DFT results

r²SCAN+rVV10//rev-vdW-DF2 run on CH-covered Mo/Si-terminated tetragonal MoSi2(110), periodic surface cell of 1.25 square nanometres (remark: not checked against measurements) finished: E_form per adsorbate (mean, 0.8 nm⁻², reference states CH4(g), H2(g)) = 0.25 eV, E_form per adsorbate (mean, 2.4 nm⁻², reference states CH4(g), H2(g)) = 0.45 eV, E_form per adsorbate (mean, 5.6 nm⁻², reference states CH4(g), H2(g)) = 0.91 eV, E_form per adsorbate (mean, 6.4 nm⁻², reference states CH4(g), H2(g)) = 1.10 eV, E_form per adsorbate (mean, 8.0 nm⁻², reference states CH4(g), H2(g)) = 1.46 eV
optB88-vdW//rev-vdW-DF2 run on ruthenium adatoms on the (10-11) face of ruthenium, periodic surface cell of 0.93 square nanometres (remark: not checked against measurements; lies above a mixture of thinner and denser layers in rev-vdW-DF2) finished: integral formation energy per adsorbate at 4.3 nm⁻², Ru(s) reference = 0.55 eV, integral formation energy per adsorbate at 7.6 nm⁻², Ru(s) reference = 0.46 eV, integral formation energy per adsorbate at 9.7 nm⁻², Ru(s) reference = 0.28 eV, integral formation energy per adsorbate at 11.9 nm⁻², Ru(s) reference = 0.17 eV
optB88-vdW//rev-vdW-DF2 run on CN adsorbed on Co/Si-terminated CoSi2(110), periodic surface cell of 1.21 square nanometres (remark: not checked against measurements) finished: average formation energy per adsorbate at a coverage of 10.7 nm⁻², relative to gas-phase CH4, NH3 and H2 = 2.78 eV, average formation energy per adsorbate at a coverage of 11.5 nm⁻², relative to gas-phase CH4, NH3 and H2 = 2.92 eV, average formation energy per adsorbate at a coverage of 13.2 nm⁻², relative to gas-phase CH4, NH3 and H2 = 3.16 eV
r²SCAN+rVV10//rev-vdW-DF2 run on Mo(111) bearing an acac adlayer, 1.2 nm² cell, acac: acetylacetonate (remark: not checked against measurements; a forced packing, past saturation) finished: average formation energy per adsorbate at a coverage of 5.0 nm⁻², relative to gas-phase CH4, H2O and H2 = 4.80 eV
rev-vdW-DF2 run on an adlayer of atomic Br on Si/Ti-terminated C54-TiSi2(131) (axes a < b < c), 1.11 nm² cell (remark: not checked against measurements) finished: ΔE_f per adsorbate at 8.1 nm^-2 vs. Br2(g), mean = -1.83 eV, ΔE_f per adsorbate at 9.0 nm^-2 vs. Br2(g), mean = -1.65 eV
optB88-vdW//rev-vdW-DF2 run on adlayer of EtCp on Rh(211), periodic surface cell of 1.78 square nanometres (remark: not checked against measurements; a forced packing, past saturation) finished: E_form per adsorbate (mean, 3.9 nm⁻², reference states CH4(g), H2(g)) = 5.84 eV